First-principles data

r²SCAN+rVV10 gives a single Mo adatom on Ta(110) with Si in a quarter of its top layer (remark: not checked against measurements; a lower route may have been missed; the added element's arrangement is assumed) a barrier for exchange with a surface atom of 1.042 eV.